* ferroelectric lithium tantalate (R3c), neutral Li-on-Ta antisite, pure-element reservoirs, 40-atom supercell: DFT-LDA (remark: doubtful: it includes the strain energy of another functional's geometry) defect formation enthalpy ΔHf 14.21 eV
* K6Si2O7 (P2_1/c), neutral K vacancy (site 2 of 3), pure-element reservoirs, 30-atom supercell: GGA-PBEsol (remark: doubtful: it includes the strain energy of another functional's geometry) defect formation enthalpy ΔHf 3.54 eV
* ordered Zr0.4Ti0.6N (R-3m), neutral Ti vacancy (site 1 of 2), pure-element reservoirs, 40-atom supercell: r²SCAN (remark: doubtful: it includes the strain energy of another functional's geometry) defect formation enthalpy ΔHf 3.50 eV
* ordered GaP0.5Sb0.5 (P-4m2), neutral P-on-Sb antisite, +1% biaxial (001) strain, 32-atom supercell, elemental reference states: PET-OMAD-S (machine-learned potential) defect formation enthalpy ΔHf -0.52 eV